r²SCAN gives spinel MgO4V2 in Fd-3m a total magnetic moment per atom of 0.0 μ_B/atom. r²SCAN predicts that KCa(CO3)F in P-6m2 has a total magnetic moment per atom of 0.0 μ_B/atom. r²SCAN gives Ni6Y12Zn in Im-3 (remark: the magnetic order is undecided) a total magnetic moment per atom of 0.1 μ_B/atom. r²SCANh predicts that CoGaLa2O6 in R-3 has a total magnetic moment per atom of 0.0 μ_B/atom. r²SCAN gives TiV2Mo3B4 in Amm2 a total magnetic moment per atom of 0.0 μ_B/atom. r²SCAN predicts that Ir3O8Ru in Immm has a total magnetic moment per atom of 0.0 μ_B/atom. r²SCAN+rVV10 gives S2Sn in Fd-3m a total magnetic moment per atom of 0.0 μ_B/atom. r²SCAN gives AgK2P in Cmcm a total magnetic moment per atom of 0.0 μ_B/atom. HSE gives Cs2Pd3S4 in Fmmm a total magnetic moment per atom of 0.0 μ_B/atom. optB86b-vdW gives CaGe in Cmcm a total magnetic moment per atom of 0.0 μ_B/atom. r²SCAN predicts that Ba4C5Rh3 in C2/m has a total magnetic moment per atom of 0.0 μ_B/atom. r²SCAN gives SrSiO3 in R-3m a total magnetic moment per atom of 0.0 μ_B/atom.